Simulation summary

ScHf₆TaGe₁₆(011) slab (space group Cmm2); r²SCAN (remark: on the second side of (011), nearest to Ta); r2SCAN activation energy for H₂ dissociation from the gas phase: 0.25 eV
Mg₃Ni₂Sn(111) slab (space group Fd3̄m); r²SCAN (remark: on (111), next to Mg and Ni); r2SCAN activation energy for H₂ dissociation from the gas phase: 0.47 eV; r2SCAN transition-state energy for H₂ dissociation: 0.47 eV; r2SCAN dissociative adsorption energy of H₂ (adjacent fragments): -0.75 eV